{"formula": "c-In2O3", "case": "native O interstitial neighboring a W dopant on an In site, net charge +3, at the In lattice position having 6 O atoms 2.13 to 2.23 Å away", "xc": "DFT (r2SCAN)", "Bader charge of O (one atom 4.0 Å from the defect's centre) [e]": -1.28}
{"formula": "dehydrated a-SiO2 surface carrying free OH groups (1.4 per nm²) alongside strained, exposed Si atoms", "case": "O atom (bonded to H and P; accepting an H bond from O, donating an H bond to O; one of 2 alike) of intact adsorbed BuPO3H2, at a coverage of 0.69/nm²", "xc": "r²SCAN on r²SCAN+rVV10 geometries", "remark": "one small patch, and a learned potential made the glass; the surface is metastable, as it has a lower form; at best metastable, as a reacted form is lower", "Bader charge of O (ground state) [e]": -1.48, "Bader charge of O (with the core hole, counting its charge) [e]": -0.85, "adsorbate's gain of Bader electrons with the core hole (which overstates the charge transfer)": 0.15, "range of the initial-state O 1s shifts over the like atoms (highest less lowest) [eV]": 0.14}
{"formula": "amorphous HfO2 with 6.7 OH groups/nm²", "case": "surface O atom (bonded to 3 Hf; 3.9 Å below the adsorbate-free surface's top heavy atom) beside reacted HCl (split into Cl (on Hf) and H (on O)), at a coverage of 0.84/nm²", "xc": "r²SCAN on r²SCAN+rVV10 geometries", "remark": "one small patch, and a learned potential made the glass; other products may be lower", "Bader charge of O (ground state) [e]": -1.27, "Bader charge of O (with the core hole, counting its charge) [e]": -0.78}
{"formula": "F/a-Al2O3 at 7.2 F atoms nm⁻²", "case": "surface O atom (bonded to O and 3 Al; 3.6 Å below the adsorbate-free surface's top heavy atom) beside reacted XeF2 (split into Xe (with no bond to the surface) and 2 × F (on Al)), at a coverage of 0.90/nm²", "xc": "r²SCAN on r²SCAN+rVV10 geometries", "remark": "one small patch, and a learned potential made the glass; the surface is metastable, as it has a lower form; other products may be lower; less sure, as electrons probably drifted into a level that the hole pulls down", "Bader charge of O (with the core hole, counting its charge) [e]": -0.58}